Crystal; Space group; Case; Theory; Result
rhombohedral RbGdO2 (11-20) surface; R-3m; 5.3-Å-thick slab; PBEsol+SOC; "largest spin moment on one atom 6.723 μB; largest orbital moment on one atom, in size 0.032 μB"
monoclinic Sc4SiTe3; P2/c; -; r²SCAN; density of states within about 0.4 eV of the Fermi level 0.450 states/eV per atom